Calculated properties

Within r²SCAN, iridium substituting for hafnium in monoclinic hafnium dioxide (space group P2_1/c, No. 14) (net spin 3 μB at charge +2 and 2 μB at charge +1, in a metastable form at charge +1) (remark: the spin is unsure; such energies were too low in their lab check) is found to have an Eem for electron capture at q = +2 (vertical, if radiative) of 3.42 eV.